Simulation summary

We ran PBEsol+SOC on AlCr3N2 [P63/mmc, No. 194] and found that its density of states N(E) averaged over approximately E_F ± 0.4 eV is 0.878 states/eV per atom, its largest single-site spin moment (m_max) is 2.265 μ_B and its maximum on-site orbital magnetic moment (absolute value) is 0.030 μ_B.
When Al4Cr [I4/m, No. 87] (FM ordering) is calculated with HSE, the density of states N(E) averaged over approximately E_F ± 0.4 eV is 0.255 states/eV per atom, the spin polarization near E_F is -5.17 % and the largest single-site spin moment (m_max) is 0.883 μ_B.
When PuGe2 [C2/c, No. 15] (+2.25% strain along [001], no Poisson relaxation) is calculated with GGA-PBEsol (remark: doubtful: the cells may differ in a second way, such as a distortion that only some of them made, so their differences needn't come from the stated change), the density of states N(E) averaged over approximately E_F ± 0.4 eV is 2.146 states/eV per atom, the energy relative to the unstrained structure is 2.920 meV per atom and the uniaxial stress σ (positive in tension) is 2.159 GPa.
We ran r²SCAN on Ni4Pt3PdFe6 [P1, No. 1] and found that its density of states N(E) averaged over approximately E_F ± 0.4 eV is 0.722 states/eV per atom, its spin polarization near E_F is -62.65 % and its largest single-site spin moment (m_max) is 3.168 μ_B.